When a Ta interstitial (Ta(i)) in beta-Si3N4 (spin-1 center in the +3 charge state, symmetry close to S6) is calculated with DD-PBE0 on HSE06 geometries, the total nitrogen spin population is 0.30 electrons, the total silicon spin population is 0.15 electrons and the total tantalum spin population is 1.55 electrons.